Computed values

Compound & Space group & Case & measured & Theory & Result \\
\hline
rhombohedral In5Ga2Sb3As4 & R3m & - & - & r²SCAN & density 5.520 g/cc; mean nearest-neighbour (NN) spacing 2.634 Å; cell length a 4.371 Å; lattice constant c 75.19 Å; ⟨dNN⟩ (Sb site, 4-fold coordination) 2.739 Å \\
Sr2SH2 & I4/mmm & - & - & HSE06 & density 3.665 g/cc; mean nearest-neighbour (NN) spacing 2.586 Å; cell length a 3.851 Å; lattice constant c 12.79 Å; ⟨dNN⟩ (Sr site, 4-fold coordination) 2.428 Å \\
rhombohedral NaLaHf2O6 & R3 & - & - & PBEsol & density 7.733 g/cc; mean nearest-neighbour (NN) spacing 2.120 Å; cell length a 5.700 Å; lattice constant c 14.07 Å; ⟨dNN⟩ (Hf site, 6-fold coordination) 2.077 Å \\
orthorhombic LaScO3 & Imma & - & LaScO3 (perovskite, Pnma): density = 5.786 g/cm³ (from unit-cell volume) & HSE06 & density 5.814 g/cc; mean nearest-neighbour (NN) spacing 2.141 Å; cell length a 5.702 Å; unit-cell edge length b 8.126 Å; lattice constant c 5.717 Å; ⟨dNN⟩ (La site, 5-fold coordination) 2.451 Å \\
rhombohedral ZnSe & R3m & - & ZnSe (F-43m): density = 5.27 g/cm³ (Irtran 4) & r²SCAN & density 5.268 g/cc; mean nearest-neighbour (NN) spacing 2.453 Å; cell length a 4.001 Å; lattice constant c 49.24 Å; ⟨dNN⟩ (Se site, 4-fold coordination) 2.454 Å \\
Li2ScGaTe4 & I-4 & - & - & r²SCAN & density 4.132 g/cc; mean nearest-neighbour (NN) spacing 2.695 Å; cell length a 6.438 Å; lattice constant c 12.39 Å; ⟨dNN⟩ (Sc site, 4-fold coordination) 2.792 Å \\
monoclinic SrPbLaTaO6 & Cm & - & - & HSE06 & density 7.694 g/cc; mean nearest-neighbour (NN) spacing 2.129 Å; cell length a 10.10 Å; unit-cell edge length b 5.940 Å; lattice constant c 6.137 Å; β (conventional cell) 123.6 deg \\
cubic CaMgAgY & F-43m & uniaxial [110] strain of +2.4% & - & r²SCAN & density 4.078 g/cc; mean nearest-neighbour (NN) spacing 3.226 Å; smallest first-neighbour distance of silver 3.220 Å; maximum first-shell Ag–neighbour separation r_max 3.295 Å; average lateral strain -0.621 % \\